Computed values

At the r2SCAN+rVV10 level, tetrakis(dimethylamido)titanium adsorbed on clean Ru(0001) (surface cell area 1.01 nm²) (remark: crowded by its periodic images) shows a minimum Ti(molecule)–Ru(surface) distance of 2.76 Å, a minimum N(molecule)–Ru(surface) distance of 2.16 Å, a maximum relative elongation of the molecule's Ti–N bonds on adsorption of 8 % and an adsorbate net charge from Bader analysis of -0.11 e.